According to HSE, potassium copper uranium selenide (KCuUSe3) (Cmcm) has a high-frequency dielectric constant of 6.13, a refraction index of 2.48, an optical birefringence of 0.557, a below-gap reflectance of 0.180 and an electronic polarisability of 23.5 Å³ per formula unit.
According to HSE, MgCo2P2O8 (P21/c) has a high-frequency dielectric constant of 2.69, a refraction index of 1.64, an optical birefringence of 0.051, a below-gap reflectance of 0.059 and an electronic polarisability of 13.8 Å³ per formula unit.
According to r2SCAN and r2SCAN+rVV10, orthorhombic PbCsBr3 has a high-frequency dielectric constant of 3.77, an ε_ionic of 7.77, a refraction index of 1.94, an optical birefringence of 0.118, a below-gap reflectance of 0.102 and an electronic polarisability of 21.1 Å³ per formula unit.
At the r²SCAN level, zinc tin phosphide (ZnSnP2) (P-4m2) shows a high-frequency dielectric constant of 10.7, an ε_ionic of 2.25, a refraction index of 3.27, an optical birefringence of 0.027, a below-gap reflectance of 0.282 and an electronic polarisability of 16.5 Å³ per formula unit. In experiments on ZnSnP2 (sphalerite, F-43m), the electronic permittivity is 8.3.
At the HSE level, Ag2NiScF7 (Imm2) shows a high-frequency dielectric constant of 2.47, a refraction index of 1.57, an optical birefringence of 0.020, a below-gap reflectance of 0.049 and an electronic polarisability of 11.9 Å³ per formula unit.
At the r2SCAN+U and HSE06 level, zinc cobalt oxide (Zn2Co3O8) (P63mc) shows a high-frequency dielectric constant of 7.20, an ε_ionic of 5.80, a refraction index of 2.68, an optical birefringence of 0.712, a below-gap reflectance of 0.209 and an electronic polarisability of 20.5 Å³ per formula unit.
According to r2SCAN and r2SCAN+rVV10, silver cadmium indium sulfide (AgCdInS3) (Cm) has a high-frequency dielectric constant of 6.39, an ε_ionic of 3.23, a refraction index of 2.53, an optical birefringence of 0.022, a below-gap reflectance of 0.188 and an electronic polarisability of 22.6 Å³ per formula unit.
According to HSE, Al8SiO14 (Pmc21) has a high-frequency dielectric constant of 2.59, a refraction index of 1.61, an optical birefringence of 0.029, a below-gap reflectance of 0.055 and an electronic polarisability of 21.5 Å³ per formula unit.